Simulation summary

[HSE06] monoclinic SnNa₂TeO₆ (P2₁/c): theoretical band gap E_g = 3.0 eV
[r2SCAN+rVV10] rhombohedral AlCdSbTe (R3m): formation enthalpy = -0.4 eV atom⁻¹
[r²SCAN] orthorhombic Sn₂CaBa (Amm2): incompressibility = 33 GPa
[r²SCAN] tetragonal AlAgPd₂ (P4/mmm): mean atomic volume = 15 A^3/atom
[r²SCAN] CeNi3Zn2 (P6/mmm): mean atomic volume = 15 A^3/atom
[r2SCAN+rVV10] MgHg2Cd2Se5 (I-4m2): formation enthalpy = -0.7 eV atom⁻¹
[r²SCAN] trigonal Zn₂SrN₂ (P3̄m1): energy cost of the most favourable interchange of two atoms of different species = 3.48 eV
[r2SCAN+rVV10] monoclinic CuGdS₂ (P2₁/c): formation enthalpy = -1.6 eV atom⁻¹
[r2SCAN+rVV10] monoclinic Pd₂BaS₄ (P2₁/m): mean atomic volume = 22 A^3/atom
[HSE06] zircon-type ScAsO4 (I41/amd): theoretical minimum vertical gap between the valence and conduction bands = 6.09 eV, theoretical band gap including spin-orbit coupling = 6.09 eV, mass per unit volume = 4.42 g cm⁻³, energy relative to competing phases = -114 meV per atom
[r²SCAN] orthorhombic Ga₃IrTb(102) surface (Pnma): surface energy γ = 1.4 J/m2
[r²SCAN] tetragonal Sn₄PtNi (P4/mmm): magnetization M = 0.0 μB per atom
[r2SCAN+rVV10] trigonal CdMg₄Se₅ (P3m1): mass per unit volume = 3.79 g cm⁻³, energy relative to competing phases = 14 meV per atom, cohesive energy per atom = 3.51 eV atom⁻¹
[r²SCAN] monoclinic PdAgF₄ (C2/m): incompressibility = 64 GPa
[the study of a defect (r2SCAN, against HSE06's band edges)] orthorhombic TiLu₂O₅ (Cmcm), Mg in an interstitial position (Mgᵢ): E_form (mid-gap Fermi level, growth conditions favoring the defect) = -1.61 eV, interstitial formation energy at mid-gap (elemental reference) = -3.31 eV
[r²SCAN] tetragonal Tb₄SiSe₃ (I4/mmm): elongation of the Wulff shape = 1.06, equilibrium morphology flatness = 1, mean specific surface energy of the Wulff polyhedron = 0.69 J/m2, ΔE_f (5 nm particle) = -1.704 eV atom⁻¹, ECS sphericity = 0.81, relative area of the {001} form in the equilibrium morphology = 31.6 %
[r2SCAN+rVV10] CdIn2SiAs4 (I-42m), (001) surface: surface energy γ = 0.9 J/m2
[HSE06] LiSrSb (Pnma): theoretical band gap E_g = 1.2 eV
[a search for surface states (r2SCAN)] calcite-type gallium borate (R3̄c), face: (1 0 4), atoms: as cut: theoretical combined extension of occupied and unoccupied surface states into the gap = 1.67 eV, theoretical energy by which filled surface states extend into the bandgap = 0.56 eV, theoretical in-gap extent of unoccupied surface states below the bulk CBM = 1.12 eV
[the study of adsorption in HSE06 (starting from r2SCAN's structures)] rhombohedral Au₇CaBa₁₂(112̄0) surface (R3̄): H adsorption energy (HSE06) = -0.471 eV, energy of adsorption of CO from the Heyd–Scuseria–Ernzerhof (HSE06) functional = -1.03 eV, HSE06 adsorption energy of H relative to that of CO = 0.55 eV
[r²SCAN] orthorhombic CoHf₃ (Cmcm), In at infinite dilution: ΔH_sol(In) = -0.27 eV, enthalpy of dissolution per In atom at saturation = 0.47 eV, change in crystal volume on incorporating a single indium impurity = -1.1 Å^3
[the study of a defect (r2SCAN, along one configuration coordinate)] monoclinic Ga₂Ag₂Se₃S (C2), P-on-S substitution (PS): full width at half-maximum (FWHM) of the defect-related PL band at room temperature = 0.20 eV
[r²SCAN] rhombohedral ZrAg₂TeO₆ (R3̄): formation enthalpy = -1.6 eV atom⁻¹
[r²SCAN] GaAl2As3 (Cc), neutral Ga vacancy: change in total supercell magnetisation on introducing a vacancy = 2.99 μ_B
[HSE06 with spin-orbit coupling where it matters, averaged at 300 K, over all directions] tetragonal Al₂CuAgTe₄ (I4̄): average hole effective mass (HSE06) = 0.57 m_0
[r²SCAN] Ti6GaSb (Amm2), (001) surface: surface energy γ = 1.5 J/m2
[r2SCAN+rVV10, without spin-orbit coupling, at 300 K] CaGeSe2 (Pm): electron DOS mass = 0.75 m_0, density of states effective mass of holes m_dh = 0.55 m_0
[r²SCAN] orthorhombic Pd₂Ba₂Ge (Fdd2), neutral Ba vacancy (VBa), Ba-rich chemical potentials: energy of formation = 1.6 eV
[r²SCAN] orthorhombic NiDySi₂(131) surface (Cmcm), NM calculation: work function Φ = 4.1 eV
[r²SCAN] Y2TiN (Immm), (001) surface: work function Φ = 3.0 eV
[r²SCAN] orthorhombic AlCo₂Pr₂(013) surface (Immm): surface energy γ = 1.1 J/m2
[r²SCAN] CdAlSbS (Pna21): formation enthalpy = -0.6 eV atom⁻¹